Computed values

Q: What does B2GP-PLYP-D3(BJ)//ωB97X-D3(BJ) give for the gas-phase ion-pair formation e⁻ + GeMe3(OAc) → GeMe2(OAc)⁺ + CH3⁻ + e⁻ (remark: not checked against measurements)?
A: The 0 K thermochemical limit for the reaction is 9.16 eV.

Task: estimate the PBE0-D3(BJ)//ωB97X-D3(BJ) result for the gas-phase dissociative electron attachment e⁻ + GaMe(NiPr2) → GaMe + NiPr2⁻ (remark: not checked against measurements).
Answer: 0 K thermochemical limit for the reaction 0.84 eV